Calculated properties

K2Hg3Ge2S8 (C2), +2.25% shear strain between [001] and [010] / PBE / energy relative to the unstrained cell 0.373 meV/atom / shear stress 0.192 GPa
dolomite-type MgCdC2O6 (R-3), +5.4% shear strain between [1-100] and [0001] / PBE (remark: doubtful) / hole mass (harmonic mean over directions) 2.884 m_e
Pb2TiSnO6 (No. 225) / CHGNet 0.3.0 (machine-learned potential) / volume 13.3 Å³/atom
Sc6GaN7 (No. 71), +1% biaxial strain parallel to (100) / PET-MAD-S 1.6 (machine-learned potential) / energy relative to the unstrained cell 3.182 meV/atom / mean in-plane stress, positive in tension 4.544 GPa
InBN2 (No. 25) / LDA (remark: doubtful: it includes the strain energy of another functional's geometry) / formation energy -0.17 eV/atom
wurtzite AlN, +1.6% biaxial strain parallel to (10-10) / GLLB-SC / calculated band gap 6.29 eV; vs lab value: unstrained AlN (2H, P63mc): band gap 6.2 eV (direct)
GaSbCl3I3 (No. 143) / MACE-MPA-0+D3(BJ) (machine-learned potential) / volume 34.6 Å³/atom
HfSeTe, sheet / HSE06 / calculated band gap 0.19 eV
HfTaN2 (No. 59) / PBE / formation energy -1.39 eV/atom
WTi2ReS8 (No. 187) / LDA / net magnetic moment 0.00 μB/atom
Cu2MnHfS4 (No. 121) / PBEsol (remark: not the ground state) / hole mass (harmonic mean over directions) 0.583 m_e / largest spin moment on one atom 4.031 μB
ordered ZrS1.5Te0.5 (No. 156) / rev-vdW-DF2 / formation energy -1.34 eV/atom